CaAg2HfF8 [Pmmm] was studied in r²SCAN, where its elastic constant (C11) equals 153 GPa, its elastic constant (C12) equals 51.1 GPa, its elastic constant (C13) equals 62.8 GPa, its elastic constant (C22) equals 120 GPa, its elastic constant (C23) equals 50.1 GPa and its elastic constant (C33) equals 115 GPa.

Within r²SCAN, Ti2NiRh5 [No. 55] is found to have an elastic constant (C11) of 444 GPa, an elastic constant (C12) of 113 GPa, an elastic constant (C13) of 183 GPa, an elastic constant (C22) of 437 GPa, an elastic constant (C23) of 187 GPa and an elastic constant (C33) of 367 GPa.